{"formula": "adsorbed BHBr2 on Mo(321)", "xc": "optB88-vdW//rev-vdW-DF2", "remark": "the same calculation in rev-vdW-DF2 missed its lab check on binding energies", "ΔG of adsorption at 200 °C and a pressure of 10 Pa, harmonic adsorbate model [eV]": -1.49, "ΔG of adsorption at 300 °C and a pressure of 10 Pa, harmonic adsorbate model [eV]": -1.24, "ΔG of adsorption at 400 °C and a pressure of 10 Pa, harmonic adsorbate model [eV]": -0.98}